Simulation summary

[r2SCAN] W₂B₃ in Cmcm: net spin moment = 0.00 μB/atom
[r2SCAN] Y2Cu2Sn in Cmmm: net spin moment = 0.00 μB/atom
[r²SCAN+rVV10] ZrRuH₃ in Pm-3m (remark: the magnetic order is undecided): net spin moment = 0.00 μB/atom
[r²SCAN+rVV10] Ba2Si in Pnma: net spin moment = 0.00 μB/atom
[r2SCAN] Ba₂Ir₂O₇ in Imm2 (remark: the magnetic order is undecided): net spin moment = 0.00 μB/atom
[r2SCAN] Hf₃TiC₄ in R-3m: net spin moment = 0.00 μB/atom
[r2SCAN] Tl₂PbBi in P4/mmm: net spin moment = 0.00 μB/atom
[r2SCAN] Nb₄GaAlC₂ in P-6m2: net spin moment = 0.00 μB/atom
[r2SCAN] FeV₂S₄ in C2/m: net spin moment = 0.00 μB/atom
[r²SCAN+rVV10] KPt₂Te₃ in R-3m: net spin moment = 0.00 μB/atom
[r2SCAN] Dy₂TeS₂ in Immm (remark: 4f moments left out): net spin moment = 0.00 μB/atom
[r2SCAN] double perovskite Ba₂CaWO₆ in Fm-3m: net spin moment = 0.00 μB/atom
[r2SCAN] ScMgIn in P6₃/mmc: net spin moment = 0.00 μB/atom
[r2SCAN] Mg₇WBe₈Si₁₆P₃₂ in I-4: net spin moment = 0.00 μB/atom
[HSE06+D3] InAsO₃ in R3m: net spin moment = 0.00 μB/atom
[r²SCAN+rVV10] Hf₂RuOs in Fm-3m: net spin moment = 0.00 μB/atom
[r2SCAN] Hf₈Ti₁₅RuO₄₈ in P1 (remark: the magnetic order is undecided): net spin moment = 0.03 μB/atom
[r2SCAN] TiCr₃Ge₂C₂ in P3m1 (remark: the magnetic order is undecided): net spin moment = 0.23 μB/atom
[r2SCAN] Ta₂ZnB in P6₃/mmc: net spin moment = 0.00 μB/atom
[r2SCAN] Ho2Mn2Co15 in R-3m (remark: 4f moments left out): net spin moment = 1.65 μB/atom
[HSE06] Ag8Ta3Nb4AsO24 in I4/mmm: net spin moment = 0.00 μB/atom
[r2SCAN] CdSc2S4 in Fd-3m: net spin moment = 0.00 μB/atom
[r2SCAN] TiVRe₂ in Fm-3m: net spin moment = 0.00 μB/atom
[r2SCAN] Co₃Ir₅ in C2/c: net spin moment = 0.94 μB/atom